Calculated properties

rev-vdW-DF2 gives dissociation of adsorbed C₂H₂ into 2 adsorbed CH on Mo(111) (remark: the saddle has no imaginary mode on a rigid slab) a length of the breaking C-C bond at the TS of 3.04 angstrom, a net adsorbate charge at the transition state from Bader analysis of -1.85 e and a ZPE difference between transition state and initial state of -0.08 eV.
r2SCAN gives B on Si's site next to P on Si's site in Si2N2O in Cmc21 (charge 0) (remark: such values missed their lab check) a N 1s EB(defective) − EB(pristine) in the initial-state picture for an atom 3.9 Å from the defect centre of -0.20 eV and a Si 2p EB(defective) − EB(pristine) in the initial-state picture for an atom 4.1 Å from the defect centre of 0.21 eV.